DFT results

* hexagonal AlRhRu4 [P-6m2, No. 187]: r2SCAN resistivity ρ at 300 K 26 μΩ-cm
* BeGeAs2 [I-42d]: HISS calculated smallest direct gap 1.982 eV
* tetragonal SrCs2F4 [I4/mmm, No. 139]: MS1 mean atomic volume 25 Å³/atom
* tetragonal Ni2YSiP [I4mm, No. 107]: r2SCAN D(E) averaged from about 0.2 eV below to about 0.2 eV above E_F 0.408 states/eV per atom
* trigonal K2CsI3 [P-3m1, No. 164]: r2SCAN m_e* 0.35 m₀
* triclinic Al2Au2Se3S [P1, No. 1]: r2SCAN ΔH_f -0.7 eV per atom
* tetragonal CdZnPt8Co2 [I4/mmm, No. 139], at p = 15 GPa: rev-vdW-DF2 D(E) averaged from about 0.4 eV below to about 0.4 eV above E_F 0.827 states/eV per atom, degree of spin polarisation around E_F -23.13 %, largest local magnetic moment (spin contribution) 1.875 μB
* tetragonal CuAuPd4 [P4/mmm, No. 123]: PBEsol wavenumber of the lowest-lying optical phonon at the Brillouin zone centre (negative if imaginary) 67.48 1/cm, basal-plane ρ_e-ph at 300 K 7.500 μΩ-cm, phonon-limited electrical resistivity ρ_c at 300 K 8.579 μΩ-cm, dimensionless electron–phonon coupling λ_el-ph 0.218, mean free path of electrons at 300 K 13.81 nm
* tetragonal AuSr2Sb [P4/mmm, No. 123]: PET-OMat-S (machine-learned potential) mean atomic volume 31 Å³/atom
* orthorhombic Mn2STe [Pmn21, No. 31], at p = 1.5 GPa: r2SCAN cell length a 4.212 Å, b 8.537 Å, c 5.829 Å, density ρ 4.271 g/cc, average nearest-neighbor distance ⟨d_NN⟩ 2.499 Å, mean bond length between the Mn site and its 4 nearest neighbours 2.584 Å
* orthorhombic ZnAgPdPt [Pmmm, No. 47]: HSE06 (remark: without LO-TO splitting) highest Γ-point phonon frequency 211 1/cm
* Fe4ZnGa3Al4 [Imm2]: PBEsol enthalpy of mixing ΔH_mix from the I4mm end members FeGaAl and FeZnAl 5.950 meV per atom